crystal; space group; method; result
La4NiTe3; Cmmm; r2SCAN+rVV10; "small-sphere absorption in water over the 400–700 nm range 14 μm²/μm³; small-sphere absorption in water over the 700–1350 nm range 12 μm²/μm³"
monoclinic GaNiNa2O4; No. 10; r2SCAN+U; "mean Bader charge on sodium atoms 0.86 e; mean Bader charge on nickel atoms 1.42 e; mean Bader charge on gallium atoms 1.95 e; mean Bader charge on oxygen atoms -1.27 e"